- Rb2TbGaSi4O12 [C2/c]: r²SCAN shifted to the HSE06 gap (remark: 4f levels left out) energy at which direct absorption first reaches 1 per micrometre 6.73 eV, computed energy difference ΔE (absorption onset minus band gap) 0.80 eV, energy at which direct absorption first reaches 10 per micrometre 7.85 eV, α at 589 nm (direct transitions only) 0.00 per μm, ideal solar cell efficiency η (thickness L = 0.5 μm, direct absorption) 0.0 %
- Li2Ba2US5 [C2/m]: DFT-r2SCAN largest spin magnetic moment in an atom-centered sphere 1.91 μB